Crystal & System & Functional & Remark & Result \\
\hline
thermal ALD of CuAl2 on Al-terminated θ-CuAl2(001) from Cu(acac)2, then AlI3, then H2 & doses: 10 Pa for 2 s then 100 Pa for 10 s then 100 Pa for 10 s, with 5 s purges, acac: acetylacetonate & a mean-field microkinetic model on rev-vdW-DF2 (worse than guessing on published processes) & this model missed its lab check; the precursor already loosens a ligand as it lands; the model has no sink for the precursor's carbon, so any that stays limits growth; saturation is unsure, as dense layers rebuild the surface; no growth of CuAl2, with solid Al2O3 favoured; that may be false, as this functional puts deposition too far uphill; not yet steady & net Al GPC at 300 °C -0.031 atoms/nm²; net Cu GPC at 300 °C -0.013 atoms/nm² \\
thermal ALD of Al3Ti on Al-terminated Al3Ti(110) from Ti(CH3)Cl3, then Al(C2H5)3 & doses: 10 Pa for 2 s then 100 Pa for 10 s, with 5 s purges & a mean-field microkinetic model on RPBE//rev-vdW-DF2 (worse than guessing on published processes) & this model missed its lab check; growth from the precursor alone may be false; the model has no sink for the precursor's carbon, so any that stays limits growth; saturation is unsure, as dense layers rebuild the surface; no growth of Al3Ti, with solid TiC favoured; that may be false, as this functional puts deposition too far uphill & net Al GPC at 100 °C -0.010 atoms/nm²; net Ti GPC at 100 °C 0.013 atoms/nm² \\
thermal ALD of CuAl on Al/Cu-terminated η2-CuAl(001) (axes b < c < a) from [CuCl]3, then Al(CH3CH(CH2)CH3)3 & doses: 10 Pa for 2 s then 100 Pa for 10 s, with 5 s purges & a mean-field microkinetic model on optB88-vdW//rev-vdW-DF2 (worse than guessing on published processes) & this model missed its lab check; growth may be false or begin too cold, as the functionals may put it too far downhill; growth from the precursor alone may be false; saturation is unsure, as dense layers rebuild the surface; unlimited, CVD-like growth from an endless supply of gas, off the film's composition, with solid C favoured; the amount may depend on the film's assumed reach; the co-reactant alone keeps depositing its own metal & net Al GPC at 200 °C 24000 atoms/nm²; net Cu GPC at 200 °C 86 atoms/nm²; net Al GPC at 300 °C 1.1e+06 atoms/nm²; net Cu GPC at 300 °C 86 atoms/nm²; net Al GPC at 400 °C 7.2e+06 atoms/nm²; net Cu GPC at 400 °C 82 atoms/nm² \\
thermal atomic layer deposition of NiAl from sequential pulses of Ni(CO)$_{4}$ and AlH$_{3}$(N(CH$_{3}$)$_{3}$) on the Al-terminated NiAl(100) surface & doses: 10 Pa for 2 s then 100 Pa for 10 s, with 5 s purges & a mean-field microkinetic model on optB88-vdW//rev-vdW-DF2 (worse than guessing on published processes) & this model missed its lab check; growth from the precursor alone may be false; the model has no sink for the precursor's carbon, so any that stays limits growth; saturation is unsure, as dense layers rebuild the surface; the cycles deposit an excess of the co-reactant's metal, with solid C favoured; the co-reactant alone keeps depositing its own metal; the precursor alone deposits more if its residues can form a compound; not yet steady & net Al GPC at 100 °C 1200 atoms/nm²; net Ni GPC at 100 °C 0.020 atoms/nm² \\
thermal (non-plasma) ALD process for ZrAl$_{3}$ on Al-terminated D0_23 ZrAl$_{3}$(110) with sequential ZrF$_{4}$ and Al(CH$_{3}$)$_{3}$ exposures & doses: 10 Pa for 2 s then 100 Pa for 10 s, with 5 s purges & a mean-field microkinetic model on rev-vdW-DF2 (worse than guessing on published processes) & this model missed its lab check; saturation is unsure, as dense layers rebuild the surface; no growth of ZrAl3; that may be false, as this functional puts deposition too far uphill; growth may be false, as a reactant would probably just condense & net Al GPC at 100 °C 0.00 atoms/nm²; net Zr GPC at 100 °C 0.00 atoms/nm² \\